Calculated properties

Q: What does optB88-vdW//rev-vdW-DF2 give for the reaction SiH2I2* → SiHI2* + H* on Ru/Si-terminated CsCl-type RuSi(110) precovered with 2.1 tmm per nm² (0.97 nm² cell, tmm: trimethylenemethane) (remark: the same calculation in rev-vdW-DF2 missed its lab check on clean surfaces' barriers; the surface itself rearranges; the layer rearranges into a higher form than its reference, and a lower one may exist; the barrier may be too low, as DFT didn't follow the whole path)?
A: The E_a of the reverse step, with the products adsorbed apart as the reference is 1.12 eV and the E_TS − E(gas-phase reactant) is -1.23 eV.

Task: estimate the r²SCAN+rVV10//rev-vdW-DF2 result for the reaction Al(CH3)* → Al* + CH3* on Al-terminated Al3Ta(110) precovered with 17.2 Al per nm² (1.4 nm² cell) (remark: the same calculation in rev-vdW-DF2 missed its lab check on clean surfaces' barriers; the surface itself rearranges; the saddle has no imaginary mode on a rigid slab).
Answer: E_a of the reverse step, with the products adsorbed apart as the reference 0.00 eV

Task: estimate the RPBE//rev-vdW-DF2 result for SiH4* → SiH3* + H* on Mo(321) precovered with 5.4 Si/nm² (1.11 nm² cell) (remark: an adsorbed state may be short-lived).
Answer: E_a of the reverse step, with the products adsorbed apart as the reference 0.88 eV

Task: estimate the RPBE//rev-vdW-DF2 result for Si2H6* → 2 SiH3* at the Co/Si-terminated CoSi(100) surface covered beforehand by 3.4 CH2CHCH2 per square nanometre (1.17 nm² cell) (remark: the layer rearranges into a higher form than its reference, and a lower one may exist; only an estimate, as no saddle converged).
Answer: E_a of the reverse step, with the products adsorbed apart as the reference 1.01 eV, E_TS − E(gas-phase reactant) 1.19 eV and transition-state destabilization relative to the clean surface, both energies referenced to the gas (positive = less stable) 1.90 eV

Task: estimate the optB88-vdW//rev-vdW-DF2 result for N2 dissociation (N2* → 2 N*) on Ir(211) with 9.1 preadsorbed NH per nm² (1.09 nm² cell) (remark: the same calculation in rev-vdW-DF2 missed its lab check on clean surfaces' barriers; the barrier may be too high, as the path starts above the reactants' lowest state).
Answer: E_a of the reverse step, with the products adsorbed apart as the reference 0.99 eV, E_TS − E(gas-phase reactant) 2.32 eV and transition-state destabilization relative to the clean surface, both energies referenced to the gas (positive = less stable) 1.64 eV

Q: What does rev-vdW-DF2 give for the reaction H2* → 2 H* on Al/Sc-terminated Al3Sc(111) precovered with 16.4 Al per nm² (1.16 nm² cell) (remark: this method missed its lab check on clean surfaces' barriers; the surface itself rearranges)?
A: The E_a of the reverse step, with the products adsorbed apart as the reference is 1.49 eV.

Task: estimate the r²SCAN+rVV10//rev-vdW-DF2 result for the reaction cyclo[C(CHCH2)CHCHCHCH]* → cyclo[C(CCH2)CHCHCHCH]* + H* on Ni-terminated δ-Ni2Si(100) (axes b < a < c) precovered with 15.3 Si per nm² (1.05 nm² cell) (remark: the same calculation in rev-vdW-DF2 missed its lab check on clean surfaces' barriers; the surface itself rearranges; the barrier may be too high, as the path starts above the reactants' lowest state).
Answer: E_a of the reverse step, with the products adsorbed apart as the reference 1.54 eV

Q: What does rev-vdW-DF2 give for the surface reaction CH3CH2I_ads → CH2CH2I_ads + H_ads on Ru(0001) with 2.0 × 10¹⁴ cm⁻² of preadsorbed CH2CHCHCH2 (1.02 nm² cell) (remark: this method missed its lab check on clean surfaces' barriers; an adsorbed state may be short-lived; the saddle is mainly another motion than the bond's breaking; further bonds break past the saddle; the top lies below the separated reactants or products)?
A: The E_a of the reverse step, with the products adsorbed apart as the reference is -0.07 eV.